[GGA-PBEsol] In4AuCo7 in P-6m2, No. 187: net magnetic moment μ = 0.78 μ_B/atom